Calculated properties

Crystal  Case  Theory  Remark  Solution energy (taking up corundum and giving off hexagonal La2O3) [eV per Al]  Change in the vacuum level difference across the slab relative to the undoped slab (surface closer to the dopants minus surface farther away) [eV]
free-standing (0001) La2O3 slab (hexagonal, P-3m1) comprising 6 cation layers  bare (2×2) cell, 1 Al_La per 53 Å², dopants in the outermost cation layer, indexed on a 3.9 × 3.9 × 6.1 Å cell  PBEsol on r²SCAN+rVV10 geometries  not checked against measurements; includes a lasting rearrangement of the host  0.870  -1.29